zinc-blende AlP (F-43m), Hg substituting for Al, 1 in 27 / r²SCAN (remark: doubtful) / cell spin magnetic moment 0.075 μ_B / highest spin magnetic moment among all atomic sites 0.005 μ_B
IrO2 (P42/mnm), neutral Ir vacancy, 24-atom cell / MS2 / near-Fermi-level density of states (DOS, window half-width ≈ 0.4 eV) 0.516 states/eV per atom